the post-reaction complex for the gas-phase ligand metathesis NiHCl + AlH3 → NiH2 + AlH2Cl (multiplicity = 3) was studied in ωB97M-V//ωB97X-D3(BJ) (remark: not checked against measurements), where its relative enthalpy at 298 K (vs. separated reactants) equals -165.2 kJ mol⁻¹.